Computed values

gallium aluminum bismuth arsenide (Ga$_2$Al$_2$Bi$_3$As) [Fmm2, no. 42] by PET-OMat-S (machine-learned potential) => bulk modulus B$_0$ 42 GPa
Y$_2$AgAuTi$_4$O$_{12}$ [Pm, no. 6] by MACE-MPA-0 (machine-learned potential) => bulk modulus B$_0$ 127 GPa
PbSi2GeSn2 [P3m1] by PET-OMat-S (machine-learned potential) => bulk modulus B$_0$ 46 GPa
calcium hafnium zirconium sulfide (Ca$_2$HfZrS$_6$) [R3, no. 146] by DFT (PBE) => bulk modulus B$_0$ 67 GPa
HfScW2V2 [Imm2] by PET-MAD-S 1.6 (machine-learned potential) => bulk modulus B$_0$ 151 GPa
Li$_2$Ag$_5$ intermetallic [C2/m, no. 12] by PET-OMAD-S (machine-learned potential) => bulk modulus B$_0$ 67 GPa
Al3PAs2 [P3m1] by PET-OMat-S (machine-learned potential) => bulk modulus B$_0$ 72 GPa
scandium indium aluminum oxide (ScInAl$_2$O$_6$) [R3, no. 146] by DFT (PBEsol) => bulk modulus B$_0$ 186 GPa
In4GaAs5 [R3m] by DFT (PBEsol) => bulk modulus B$_0$ 57 GPa
Cd$_2$Zn$_2$SeS$_3$ [Fmm2, no. 42] by PET-OMat-S+D3(BJ) (machine-learned potential) => bulk modulus B$_0$ 64 GPa
Ge$_3$Si$_3$N$_8$ [C2, no. 5] by MACE-MPA-0 (machine-learned potential) => bulk modulus B$_0$ 210 GPa
AgInSe2 [P4/nmm] by PET-OMat-S (machine-learned potential) => bulk modulus B$_0$ 55 GPa [experiment: AgInSe2 (chalcopyrite, I-42d): bulk modulus 42 GPa]